First-principles data

We ran DD-PBE0 on HSE06 geometries on a Sn–vacancy defect pair (Sn(Ga)–V(As)) in ZB GaAs (charge +1, spin 1/2, about Cs symmetry, nucleus: Sn with 3 As at 2.71 to 2.73 Å, part of the defect, 3.32 Å from the atom with the most spin) (remark: this charge is never the stable one) and found that its integrated spin magnetization in the atom's Voronoi volume is 0.086 electrons.

When the reaction Al(CH3CH(CH2)CH3)(Cp)* → Al(Cp)* + CH3CH(CH2)CH3* on Al-terminated D023-ZrAl3(110) is calculated with rev-vdW-DF2 (remark: this method missed its lab check; no saddle, as the path falls straight to the products), the proposed-path barrier height above the adsorbed initial state is 0.05 eV.

We ran r2SCAN ΔSCF on Ca on Al's site next to F on O's site in α-Al2O3 (R-3c) (charge 0, atom: Ca with 5 O at 2.06 to 2.28 Å and 1 F at 2.09 Å, part of the defect) (remark: such values missed their lab check, which had only other elements) and found that its ΔEB(Ca 2p) relative to Ca_Al (q = -1) is 0.99 eV, its initial-state term of ΔEB(Ca 2p) (reference: Ca on the Al site, defect charge -1) is 0.95 eV and its final-state contribution to the Ca 2p core-level shift relative to Ca on the Al site in charge state -1 is 0.04 eV.

We ran ωB97M-V/SMD//B3LYP-D4 with no outer waters and a literature proton hydration energy on the formation of [Mn(C₆H₅O₇)(H₂O)₄]⁻ from [Mn(C₆H₆O₇)(H₂O)₃] and H₂O in aqueous solution with release of H⁺ (ligand, in any protonation state: citrate) (remark: this method missed its lab check; the method's mean absolute error on like measurements is 4.1 log units) and found that its ionisation constant pKa at 25 °C is 7.0 and its standard reaction Gibbs energy at 25 °C is 39.9 kJ mol⁻¹.

When the gas-phase ligand exchange NbH3Cp2 + Zn(C2H5)2 → NbH2(C2H5)Cp2 + ZnH(C2H5) is calculated with PBE0-D3(BJ)//ωB97X-D3(BJ) (remark: not checked against measurements), the ΔH‡(298 K) relative to separated reactants on the singlet surface is 126.9 kJ mol⁻¹.

We ran r2SCAN+rVV10 on a C atom (bonded to 2 H, N and C) of intact adsorbed HNEtMe on pristine Cu(111) (θ = 1.14 nm⁻²) and found that its C–H bond length is 1.10 Å, its C–N bond length is 1.48 Å, its internuclear distance of the carbon-carbon bond is 1.51 Å and its height relative to the topmost heavy atom of the surface before adsorption is 3.0 Å.

When Y at the Σ17 (530)[001] STGB in bcc Mo (1 solute atom per 0.87 nm²) is calculated with DFT (PBEsol) (remark: only its sign in r2SCAN was checked against measurements), the Rice-Wang strengthening energy per solute atom (positive = strengthening, negative = embrittling), solute in its most stable site on either fracture surface is -2.15 eV.

We ran r2SCAN+rVV10 on the etch step HCl(g) → Cl (on 1 Ga) + H (on 1 O) (HCl splitting its H-Cl bond, starting over Ga and O) on fluorinated β-Ga2O3(010), with 2.9 terminal F and 8.7 bridging F per nm² (1.37 nm² cell) (remark: the surface is metastable, as it has a lower form; charges from the smooth valence density) and found that its total QTAIM charge of the gas-derived atoms at the transition state is 0.02 e and its summed Bader partial charge of the atoms supplied by the gas (after reaction, before product desorption) is 0.10 e.

When a C atom (in C2H5Zn; bonded to 3 H and C) of the adsorbed product of the step Si-H* + ZnEt2 → Si-ZnEt* + C2H6 on Si₀.₅Ge₀.₅(100)-2×1 with 1 ML of H (one on every dimer atom) (θ = 0.82 nm⁻²) is calculated with HSE06 ΔSCF on r2SCAN+rVV10 geometries (remark: its lab check passed, but had no case like this; one random arrangement of the alloy; the product may have lower forms), the EB(C 1s) (adsorbate-free surface E_vac = 0, calibrated to one experimental line) is 289.25 eV.

When InN (space group P63mc) with 2.78% Ge occupancy of the In sites (8.9×10²⁰ Ge atoms per cm³) (without spin-orbit coupling, periodic arrangement of neutral dopant atoms, undoped bulk r2SCAN cell dimensions) is calculated with LAK on r2SCAN geometries (remark: the same calculation in HSE06 missed its lab check), the increase in the optical gap ΔEg,opt (undoped host, rigid bands, equal electron density) is 1.673 eV, the m*_opt (undoped host, rigid bands, same electron concentration) is 0.413 mₑ and the unscreened plasma energy of the undoped host in the rigid-band approximation at the same electron concentration is 1.72 eV.

When the hcp Ru(0001) / Ca-terminated CrB-type CaSi(010) junction (bottom-up layer order, 6:2 surface-cell ratio, up to 2% applied strain, close-packed rows parallel) is calculated with r2SCAN meta-GGA (remark: an idealized interface; the two crystals' first layers interlock; a lower structure may exist), the interlayer spacing between the lower Ru and the upper CaSi is -0.05 Å.

When SiH₂CH₃* on Co/Si-terminated CoSi(100) bearing 1.3 pre-adsorbed N,N′-diisopropylacetamidinate (iPr-amd) ligands per nm² (1.56 nm² cell, iPr-amd: N,N'-diisopropylacetamidinate) is calculated with rev-vdW-DF2 (remark: this method missed its lab check on clean surfaces), the formation energy (gas-phase references: CH₄, SiH₄, H₂) is -1.09 eV.

When vacant O site in amorphous In–Ga–Zn oxide (In:Ga:Zn = 10:1:1) (4-site average, 3 In around the O site, Fermi level at the CBM, chemical potential from ½O₂) is calculated with HSE06 hybrid DFT (remark: a learned potential made the glass; not checked against measurements), the E_f (q = +2) is 2.06 eV.

When an O atom (bonded to 2 In and 2 Zn; to 4 Zn without the defect; 1.55 Å from the defect) at an O vacancy with one H 4.2 Å away (charge +1; as H on metal; the missing O was bonded to 3 In and 1 Zn; the metals nearest to the vacant site are In at 2.0 Å, In at 2.3 Å, In at 2.5 Å, Zn at 2.6 Å and Zn at 2.6 Å) in non-crystalline In-Zn oxide of metal composition In:Zn = 1:1 is calculated with HSE06 on r2SCAN geometries (remark: such values missed their lab check; a learned potential made the glass), the ¹⁷O QCC (C_Q) is -2.02 MHz.

When a dangling bond of As3≡Ga• type near the GaAs(110)/HfO₂ interface (1.0 Å into the GaAs from interface 2, the lower (110) face of GaAs against HfO2, total charge 0, reaction: Ga• + H2 → Ga-H + H) is calculated with r2SCAN+rVV10 (remark: one path at one site in one model; not checked against measurements), the reaction energy at infinite separation of reactants and products is 1.54 eV.

We ran HSE06 on r2SCAN geometries on Se-substituted AlN (P63mc, N-site dopant fraction 2.78%, dopant concentration 1.3×10²¹ cm⁻³) (periodic array of neutral dopants, undoped r2SCAN lattice, site symmetry m, no SOC) (remark: not checked against measurements) and found that its conduction-band velocity normalised to the undoped value, after correction for supercell folding, at the energy to which one electron per dopant would fill the band is 0.93, its fraction of spectral weight remaining in the unfolded conduction band at the one-electron-per-dopant filling level is 77 %, its contribution of selenium orbitals to the conduction band at the hypothetical Fermi surface for one electron per dopant is 1.7 % and its percentage contribution of the replaced atom to the undoped conduction band, at the level it would fill to if each dopant gave one electron is 0.9 %.

When substitutional Sc in cubic diamond (C) (total magnetic moment 1 μB for q = 0 and 0 μB for q = -1) is calculated with DD-r2SCAN (remark: a lower electronic state was found; such values missed their lab check), the full width at half maximum of the emission band at 0 K for electron capture at charge 0 is 0.22 eV and the emission FWHM at 0 K for hole capture in charge state -1 is 0.20 eV.

We ran harmonic transition-state theory on r2SCAN+rVV10//rev-vdW-DF2 on the reaction Rh(C2H4)2(acac)* → Rh(C2H4)(acac)* + C2H4* on Rh(111) precovered with 10.2 H per nm² (1.57 nm² cell, acac: acetylacetonate) (remark: the same calculation in rev-vdW-DF2 missed its lab check on clean surfaces' barriers; DFT didn't follow the whole path; the slab's lower magnetic state isn't used; may be too fast, as any rise to the separated fragments isn't counted) and found that its log10 of the rate constant of the forward reaction in s⁻¹ at 200 °C is 7.7, its log10 of the rate constant of the forward reaction in s⁻¹ at 300 °C is 8.9, its log10 of the rate constant of the forward reaction in s⁻¹ at 400 °C is 9.7 and its log10 of the reactive uptake coefficient at 300 °C, excluding site blocking by the layer is 0.0.

When a Pt atom (bonded to 4 C, and to N of the surface) of intact adsorbed Pt(MeCp)Me3 on bare GaN(101̄0) surface (θ = 1.01 nm⁻²) is calculated with PBEsol ΔSCF on r2SCAN+rVV10 geometries (remark: its lab check passed, but had no case like this; partly dissociated, with a bond stretched by over 18%; its calibration, in a metal, may not carry over; at best metastable, as a reacted form is lower; less sure for a transition metal in a compound), the EB(Pt 4f7/2) (adsorbate-free surface E_vac = 0, calibrated to one experimental line) is 78.30 eV.

When the gas-phase protolysis Pt(CH3)2(cod) + (CH3)3CNH2 → Pt((CH3)3CNH)(CH3)(cod) + CH4 (cod: 1,5-cyclooctadiene) is calculated with transition-state theory with Eckart tunneling on PBE0-D3(BJ)//ωB97X-D3(BJ) (remark: the same calculation in ωB97M-V missed its lab check on rates), the log₁₀ of the second-order rate constant (cm³ molecule⁻¹ s⁻¹) in the infinite-pressure limit at 100 °C is -36.5, the log₁₀ of the second-order rate constant (cm³ molecule⁻¹ s⁻¹) in the infinite-pressure limit at 200 °C is -32.5, the log₁₀ of the second-order rate constant (cm³ molecule⁻¹ s⁻¹) in the infinite-pressure limit at 300 °C is -29.7 and the log₁₀ of the second-order rate constant (cm³ molecule⁻¹ s⁻¹) in the infinite-pressure limit at 400 °C is -27.6.

We ran r2SCAN with a full core hole on the mean spectrum of 64 random O atoms in non-crystalline Ga-Zn oxide of metal composition Ga:Zn = 5:1 (pristine, broadened by 1 eV, energies aligned to the experimental peak of ZnO) (remark: not checked against measurements; a learned potential made the glass) and found that its O K-edge XAS cross section at the maximum of the sole peak is 1.08 Mb.

We ran DFT-LDA on layered hexagonal (held flat) Al0.75Sc0.25N with Be on 8.33% of the cation sites and O on 8.33% of the anion sites (stress-free, one quasi-random Al32Sc12Be4N44O4 cell) (remark: not checked against measurements) and found that its cell length a is 3.332 Å and its c-axis lattice constant is 4.245 Å.

When the etch step (*O)3Si(NH2) + H2O(g) → (*O)2Si(NH2)(OH) + *OH (H2O breaking the Si-O back bond) on α-cristobalite SiO2(101) with 4.9 single silanols per nm² (1.63 nm² cell) is calculated with transition-state theory on HSE06-D3(BJ)//r2SCAN+rVV10 (remark: r2SCAN+rVV10 missed its lab check on barriers), the log₁₀ of the surface reaction rate constant k (s⁻¹) from the adsorbed state at 25 °C is -18.4, the log₁₀ of the surface reaction rate constant k (s⁻¹) from the adsorbed state at 250 °C is -5.3 and the log₁₀ of the surface reaction rate constant k (s⁻¹) from the adsorbed state at 600 °C is 1.8.

We ran HSE06 hybrid DFT on a Ti–F defect pair (Ti(Hf)–Fᵢ) in baddeleyite-type HfO₂ (charge -2, spin 1/2, about C1 symmetry, nucleus: Hf with 7 O at 2.04 to 2.25 Å, 3.47 Å from the atom with the most spin) (remark: hardly checked against measurements for such a metal; the isotropic part lacks core polarization) and found that its principal component of A(¹⁷⁷Hf) with the smallest absolute value is 4.65 MHz, its ¹⁷⁷Hf HFC principal value Aii (second largest in magnitude) is 5.00 MHz and its ¹⁷⁷Hf HFC principal value Aii (greatest in magnitude) is 5.15 MHz.

When an O atom (of a hydroxyl; neighbours Ga at 1.91 Å (which has 5 O), Zn at 2.07 Å (5 O); H at 0.971 Å; 0.97 Å from the defect) at interstitial H (charge +1; as a hydroxyl; nearest metals Ga at 2.3 Å, Ga at 2.4 Å, Zn at 2.5 Å, Zn at 2.9 Å and Ga at 3.1 Å) in amorphous In-Ga-Zn-O (In:Ga:Zn = 1:3:2) is calculated with r2SCAN with a full core hole (remark: such values missed their lab check; a learned potential made the glass; includes a lasting rearrangement of the glass), the O K-edge absorption onset shift relative to the same atom without the defect is 1.53 eV and the ΔE_centroid (O K-edge XAS, relative to the same atom without the defect) is 1.02 eV.

We ran harmonic transition-state theory on rev-vdW-DF2 on the dissociation of adsorbed CH₃CH(CH₃)OH into adsorbed CH₃CH(CH₃)O and H on Cl-precovered Ru(0001) (5.9 Cl atoms per nm²) (slab area 1.02 × 10⁻¹⁴ cm² per cell) (remark: this method missed its lab check on clean surfaces' barriers; any barrier to entering the layer is left out; may be too fast, as any rise to the separated fragments isn't counted) and found that its log10 of the reactive uptake coefficient at 300 °C, excluding site blocking by the layer is -3.1.

When Cl interstitial migration in Ta₂C (P3̄m1) (in its equilibrium configuration Cl kicks out a host C atom and occupies its site) is calculated with r2SCAN+rVV10 on rescaled r2SCAN geometries (remark: not checked against measurements; the lowest interstitial has a host atom off its site, which may take a high barrier to reach; in the undisturbed crystal it would dissolve less, bind to vacancies more strongly and perhaps move faster; one hop wasn't confirmed by a DFT saddle, so a barrier may be higher; reaching this path from the most stable site may cost more), the diffusion barrier in the (001) plane without zero-point correction is 2.40 eV and the activation energy for migration in the (001) plane including r2SCAN zero-point energy is 2.40 eV.

When SiMe3(NMe2) adsorbed on a free monolayer of MoSe2 (coverage 0.66 per nm², intact) is calculated with r2SCAN+rVV10 (remark: not checked against measurements), the energy of adsorption, negative when adsorption is favorable is -0.54 eV.

When vanadium on the Ru site in Ru₂Al₃ (I4/mmm) (rich limits from the elemental reference phases or the onset of spontaneous vacancy formation, neglecting secondary compound phases) is calculated with optB86b-vdW on r2SCAN geometries (remark: not checked against measurements), the V impurity formation energy in the Ru-rich limit, referenced to bulk V is 1.49 eV and the V impurity formation energy in the Al-rich limit, referenced to bulk V is -0.18 eV.

When the 11 non-hydroxyl O atoms (those within 4 Å of the defect) at interstitial H (charge -1; as a hydroxyl; nearest metals Ga at 2.1 Å, Ga at 2.3 Å, In at 2.4 Å, Zn at 2.7 Å and Zn at 3.2 Å) in amorphous In-Ga-Zn-O (In:Ga:Zn = 2:3:1) is calculated with r2SCAN meta-GGA (remark: not checked against measurements; a learned potential made the glass; the structure isn't a minimum in HSE06; metals trap two of the electrons, and in HSE06 such forms are almost never as stable as charge +1; without the cell's charged background, about 0.2 eV higher per unit of positive charge), the mean initial-state chemical shift in O 1s binding energy with respect to the same sites in the defect-free host is -0.03 eV.

When the reaction [Hg(NH₂OH)(H₂O)₅]²⁺ + NH₂OH ⇌ [Hg(NH₂OH)₂(H₂O)₃]²⁺ + 2 H₂O in aqueous solution (ligand, in any protonation state: hydroxylamine) is calculated with DLPNO-CCSD(T)/CBS//B3LYP-D4 plus ωB97M-V/SMD solvation with no outer waters (remark: the same calculation in ωB97M-V/SMD missed its lab check; the method's mean absolute error on like measurements is 9.5 log units), the log K for binding at 25 °C is 10.3.

We ran r2SCAN+rVV10 on 2H-WS2 (P63/mmc) with V on 3.12% of the W sites (5.7×10²⁰ cm⁻³) (bulk layered crystal, periodic array of neutral dopants, at the undoped r2SCAN+rVV10 lattice, site symmetry -6m2) (remark: not checked against measurements) and found that its average bond length around V is 2.358 Å, its off-centre displacement of vanadium is 0.00 Å and its average first-nearest-neighbor (1NN) distance at the host site prior to substitution is 2.409 Å.